DFT results

According to PET-OMAD-S (machine-learned potential), ordered BaI<sub>1.25</sub>Cl<sub>0.75</sub> [Pm] (remark: doubtful: the cell and its end members may not have kept one structure) has an alloy formation enthalpy from the Pnma parent compounds BaCl<sub>2</sub> and BaI<sub>2</sub> of 2.942 meV atom⁻¹.